Simulation summary

In6NP3As2 in No. 8
functional: DFT (PBEsol)
calculated gap between filled and empty levels: 0.000 eV

Ru5Pt3 in No. 35, neutral Ru-site vacancy (next to 5 Pt and 7 Ru), cell size N_atoms = 32
functional: DFT (PBEsol)
density of states within about 0.4 eV of the Fermi level: 1.153 states/eV per atom

Sr3Al2SnO9 in P-3m1, Si substituting for Al, 25% Si
functional: HISS
remark: doubtful: the average over energy may be far from the value at the Fermi level itself, and can even change the other way
density of states within about 0.4 eV of the Fermi level: 0.379 states/eV per atom

TaCo(1 1 0) surface in No. 63, 12.7 Å thick film
functional: vdW-DF2
density of states within about 0.2 eV of the Fermi level: 1.099 states/eV per atom

Ti4MoC5 in R-3m, B substituting for C (site 1 of 3), 1 in 20
functional: MACE-MPA-0 (machine-learned potential)
substitution energy: 1.5 eV

HfZrTiTe6 in No. 8
functional: optPBE-vdW
density of states within about 0.4 eV of the Fermi level: 0.416 states/eV per atom

CaPtGa2(0 0 1) surface in No. 63, 13.8 Å thick film
functional: BEEF-vdW
work function: 4.2 eV

Y2ZnIn, slab cut parallel to the (110) plane, roughly 8 Å in thickness, outermost In sites occupied by Al
functional: r2SCAN meta-GGA
work function: 3.7 eV

ZrPtSe2Te2 in No. 164, neutral Se antisite on the Te site, cell size N_atoms = 24
functional: rVV10
density of states within about 0.4 eV of the Fermi level: 0.358 states/eV per atom

montebrasite (LiHAlPO5), Sn at the P position, 1-in-4 replacement
functional: HSE06 hybrid DFT
lattice constant a: 5.059 Å
lattice constant b: 5.465 Å
lattice constant c: 7.234 Å
mean distance from the doped site to its 4 nearest neighbours: 1.977 Å
change in volume per atom: 6.068 %

AgCu9 in No. 83
functional: EAM (force field)
remark: without LO-TO splitting
highest zone-center phonon: 250 cm⁻¹

NaH3O2 in No. 61, atomically thin sheet, 2-layer-thick film
functional: optB88-vdW
electron effective mass: 0.55 electron masses

Ga5N2As2Sb in No. 160, Sn at the As position (site 1 of 2), 1-in-8 replacement
functional: DFT-LDA
remark: doubtful: it includes the strain energy of another functional's geometry
substitution energy: 1.5 eV

Ca3Mg7In4 in No. 2, neutral Ca antisite on the Mg site (next to 2 Ca, 3 In and 5 Mg), cell size N_atoms = 28
functional: HSE06 hybrid DFT
density of states within about 0.4 eV of the Fermi level: 0.405 states/eV per atom

Zr2Pt2GaBi in No. 122, Si at the Ga position, 1-in-4 replacement
functional: r2SCAN meta-GGA
substitution energy: 0.8 eV

FrLiWO4 in No. 82, neutral Li antisite on the W site, cell size N_atoms = 28
functional: DFT (PBEsol)
net spin moment of the cell: 5 μB
largest spin moment on one atom: 0.998 μB

CsUZrTe5 in No. 51, neutral Cs-site vacancy, cell size N_atoms = 32
functional: DFT (PBEsol)
mean outward shift of the defect site's first shell of neighbours: -0.020 Å
largest shift of a host atom: 0.067 Å

Mg3Cu2In2 in No. 10
functional: BEEF-vdW
density of states within about 0.4 eV of the Fermi level: 0.334 states/eV per atom

K2TeBr4I2(0 0 1) surface in No. 12, 6.4 Å thick film
functional: vdW-DF-cx
remark: doubtful: it includes the strain energy of another functional's geometry
surface energy: 0.1 J/m²

FeIn2Se4 in No. 121
functional: DFT (PBEsol)
density of states within about 0.2 eV of the Fermi level: 0.384 states/eV per atom
spin polarisation near the Fermi level: -99.66 %
largest spin moment on one atom: 3.179 μB

Sr2CuO2At in No. 166, neutral Cu antisite on the At site, cell size N_atoms = 42
functional: HSE06 hybrid DFT
calculated widest gap near the Fermi level: 2.708 eV
calculated gap between filled and empty levels: 2.708 eV

ZrVPt6 in No. 123, neutral Pt-site vacancy (next to 8 Pt and 4 Zr), 32-atom supercell, referenced to the pure elements
functional: DFT (PBEsol)
formation energy: 1.9 eV

In2GaAl2N5 in I-4m2, neutral Al vacancy, 50-atom cell, from the pure elements
functional: r2SCAN+D4
formation energy: 9.3 eV

La2FeAlO6 in I4/m, Cd substituting for Fe, 1 in 4
functional: AM05+U
remark: not the ground state
net spin moment of the cell: 14 μB
largest spin moment on one atom: 4.228 μB